Simulation summary

compound; symmetry; system; theory; result
Cd3UO6; P21/c; (010) facet; DFT-r2SCAN; valence band maximum below the vacuum level 6.68 eV
Zr2RuGa3; P63/mmc; (11-20) facet; DFT-r2SCAN; E_vac − EF 4.07 eV
CaNiIn2; Cmcm; -; DFT-r2SCAN; average vacancy-set energy 1.23 eV
Hf3Pd3Al2; P63/mcm; (21-30) facet; DFT-r2SCAN; surface energy γ 1.93 J m⁻²